NbVMoO8 (Cm, No. 8) by DFT (r2SCAN) (remark: doubtful: the cell and its end members may not have kept one structure) => enthalpy of mixing ΔH_mix from the Cm end members V2MoO8 and Nb2MoO8 8.920 meV/atom